DFT results

Calculations on Mn3PdPt2Ni6 in C2/m with AM05 (remark: doubtful: it includes the strain energy of another functional's geometry) yield a MnPtNi2–MnPdNi2 mixing energy (P4/mmm endmembers as reference) of -1.938 meV per atom.